## InGaN2 (space group P3m1)
B1WC results
cell volume per atom: 13.2 Å³ per atom

## LaPt2Al2 (space group P4/mmm, No. 123)
HISS results
average DOS within approximately ±0.2 eV of the Fermi level: 0.505 states/eV per atom

## Ba2Te2SeS (space group P1, No. 1)
PET-OMat-S (machine-learned potential) results
remark: without LO-TO splitting
top zone-centre optical mode: 295 1/cm

## GeTe3 (space group P4/mmm)
SevenNet-0 (machine-learned potential) results
bulk modulus B: 47 GPa

## TaMoW2 (space group Fm-3m)
LDA results
average DOS within approximately ±0.2 eV of the Fermi level: 0.410 states/eV per atom

## Ga2AlPAs2 (space group P3m1), at 4 GPa
ωB97X results
computed direct gap E_g,dir: 6.768 eV

## magnesium gallium selenide (MgGa2Se4) (space group P-42m, No. 111)
LDA results
m_e*: 0.15 m_0

## Ce2N2Se (space group P-3m1, No. 164), (0001) biaxial strain, ε_∥ = -3%, ε_⊥ = 0
HSE06 results
remark: without LO-TO splitting
top zone-centre optical mode: 489 1/cm

## Hf2SnS3Se3 (space group P3m1, No. 156)
rVV10 results
cell volume per atom: 24.5 Å³ per atom

## Hf2PtS6 (space group P-3m1, No. 164), +2% uniaxial deformation along [11-20]
HSE06+D3 results
computed direct gap E_g,dir: 2.169 eV
strain energy per atom: 3.955 meV/atom
uniaxial normal stress (compression negative): 3.007 GPa

## LaFeGa5 (space group P4/mmm, No. 123)
PBEsol results
remark: not the ground state; doubtful
average DOS within approximately ±0.2 eV of the Fermi level: 0.486 states/eV per atom
Hill-averaged shear modulus G_H: 57.58 GPa
Hill-averaged Young's modulus: 142.2 GPa
elastic stiffness constant C11: 169.4 GPa
elastic stiffness constant C12: 43.37 GPa
elastic stiffness constant C13: 54.02 GPa

## Ga4NP2As (space group I-42m, No. 121), +3.6% shear deformation between [110] and [001]
PBEsol results
computed direct gap E_g,dir: 0.597 eV